We ran HSE06 on r2SCAN+rVV10 geometries on Sr substituting for Hf paired with an O vacancy at the 180° domain wall on (010) in polar orthorhombic (Pca2₁) Hf0.5Zr0.5O2 (wall retaining the tetragonal pattern and polar-layer alignment and moving with O kept inside its cation tetrahedron, layer-by-layer cation order along [001], q = 0, defect at reduced coordinates (0, 0, 0) and (0.25, -0.25, 0.25) of the nonpolar parent structure, 3-fold oxygen site, 53 Å² of wall per defect) (remark: not checked against measurements) and found that its activation energy for motion of an equal area of pristine domain wall is 0.145 eV.